Simulation summary

| crystal | system | functional | remark | log10 of the equilibrium fractional coverage by the intact molecule, ignoring reactions (250 °C) |
|---|---|---|---|---|
| methyl-functionalized amorphous SiO2 (model of SiOCH) with 2.8 Si-CH3/nm² and 1.4 OH/nm² | TaCl5 adsorbed, 1.45 nm² cell, gas at 10 Pa | transition-state theory on r2SCAN+rVV10 | not checked against measurements; one patch of a glass that a learned potential made; the slab may have a lower form | -5.1 |